DFT results

ZrTiHf2C2N2 [P4/mmm], neutral C vacancy, 32-atom cell, from the pure elements / PBEsol / formation energy: 1.48 eV
antimony sulfide bromide (SbSBr) [Pnma], neutral bromine vacancy (V_Br), relative to the pure elements, supercell of 24 atoms / PBE+D3(BJ) / formation energy: 2.49 eV
aluminum indium nitride Al5InN6 [P2/m], neutral nitrogen vacancy (V_N) (site 3 of 4), relative to the pure elements, supercell of 24 atoms / LDA (remark: doubtful: it includes the strain energy of another functional's geometry) / formation energy: 4.54 eV
CGe2Si5 [Pmm2], neutral silicon vacancy (V_Si) (site 3 of 3), relative to the pure elements, supercell of 32 atoms / PBEsol / formation energy: 2.32 eV